Computed values

| Formula | System | Method | Remark | Reactive adsorption energy E_ads vs. gas-phase adsorbate (more negative = stronger binding) [eV] |
|---|---|---|---|---|
| atomic N adsorbed on α-cristobalite SiO2(101) with 2.4 OSiMe3 and 2.4 OH per nm² | coverage 0.61 per nm², reacted: CH3N (with CH3 from the surface, on Si) | HSE06-D3//r2SCAN+rVV10 | not checked against measurements; one of several forms of this termination; other products may be lower | -3.69 |
| C2H4 adsorbed on Si(111) with monolayer CH3 termination of the top Si atoms | coverage 0.87 per nm², reacted: C3H7 (with CH3 from the surface, on Si) | ωB97M-V//r2SCAN+rVV10 | not checked against measurements; other products may be lower | -0.88 |